[SCAN0] As₂BiGa₅InSb₃ (space group Pm, #6) (remark: doubtful: it includes the strain energy of another functional's geometry): energy of mixing from InGa5Sb3As3 and InGa5Sb3Bi3 in the Pmm2 structure = 9.710 meV/atom